crystal  space group  method  result
monoclinic C7H3Br2NO5  P21/c  r2SCAN+rVV10  2p orbital population per C atom (occupied states) 2.4; centre of gravity of the occupied C 2p states with respect to the top of the valence band -5.59 eV; 1s orbital population per H atom (occupied states) 0.5; centre of gravity of the occupied H 1s states with respect to the top of the valence band -7.49 eV; 2p orbital population per O atom (occupied states) 4.5; centre of gravity of the occupied O 2p states with respect to the top of the valence band -4.55 eV
tetragonal Hf2Pd9Zn  P4/mmm  r²SCAN  5d orbital population per Hf atom (occupied states) 2.7; occupied Hf 5d band center relative to the Fermi level -3.17 eV; 4d orbital population per Pd atom (occupied states) 9.3; occupied Pd 4d band center relative to the Fermi level -2.89 eV; 3d orbital population per Zn atom (occupied states) 10; occupied Zn 3d band center relative to the Fermi level -6.84 eV
monoclinic Ca2Pd3Ga9  C2/c  r²SCAN  4d orbital population per Pd atom (occupied states) 9.2; occupied Pd 4d band center relative to the Fermi level -4.03 eV; 4s orbital population per Ga atom (occupied states) 1.1; occupied Ga 4s band center relative to the Fermi level -6.49 eV; 4p orbital population per Ga atom (occupied states) 2.2; occupied Ga 4p band center relative to the Fermi level -3.67 eV
orthorhombic ScPt2Sn  Cmcm  r²SCAN  5p orbital population per Sn atom (occupied states) 2.8; occupied Sn 5p band center relative to the Fermi level -3.87 eV
YCuIn2  I4/mmm  r²SCAN  5p orbital population per In atom (occupied states) 2.1; occupied In 5p band center relative to the Fermi level -2.84 eV
monoclinic NiAuF5  C2/c  r2SCAN+U  3d orbital population per Ni atom (occupied states) 8.1; centre of gravity of the occupied Ni 3d states with respect to the top of the valence band -2.03 eV; 5d orbital population per Au atom (occupied states) 8.7; centre of gravity of the occupied Au 5d states with respect to the top of the valence band -3.08 eV; 2p orbital population per F atom (occupied states) 5.6; centre of gravity of the occupied F 2p states with respect to the top of the valence band -3.17 eV
orthorhombic YbMgGe  Pnma  r²SCAN  5d orbital population per Yb atom (occupied states) 1.9; occupied Yb 5d band center relative to the Fermi level -3.53 eV; 4f orbital population per Yb atom (occupied states) 13.8; occupied Yb 4f band center relative to the Fermi level -0.23 eV; 4s orbital population per Ge atom (occupied states) 1.4; occupied Ge 4s band center relative to the Fermi level -8.74 eV
tetragonal GdCo2Ge2  I4/mmm  r²SCAN  4s orbital population per Ge atom (occupied states) 1.3; occupied Ge 4s band center relative to the Fermi level -9.49 eV; 4p orbital population per Ge atom (occupied states) 3.0; occupied Ge 4p band center relative to the Fermi level -3.65 eV
trigonal Cs2SnAs2Te6  P-3  r2SCAN+rVV10  5p orbital population per Te atom (occupied states) 4.4; centre of gravity of the occupied Te 5p states with respect to the top of the valence band -1.84 eV
monoclinic Sr3GaIrO7  Cm  r²SCAN  4s orbital population per Ga atom (occupied states) 0.5; occupied Ga 4s band center relative to the Fermi level -6.37 eV; 4p orbital population per Ga atom (occupied states) 0.7; occupied Ga 4p band center relative to the Fermi level -3.94 eV; 5d orbital population per Ir atom (occupied states) 6.4; occupied Ir 5d band center relative to the Fermi level -4.84 eV
In2MoO6  P42/mnm  r²SCAN  2p orbital population per O atom (occupied states) 4.8; centre of gravity of the occupied O 2p states with respect to the top of the valence band -2.43 eV
VCoPt6  P4/mmm  r²SCAN  3d orbital population per V atom (occupied states) 3.7; occupied V 3d band center relative to the Fermi level -2.49 eV; 3d orbital population per Co atom (occupied states) 7.6; occupied Co 3d band center relative to the Fermi level -2.69 eV; 5d orbital population per Pt atom (occupied states) 8.9; occupied Pt 5d band center relative to the Fermi level -3.80 eV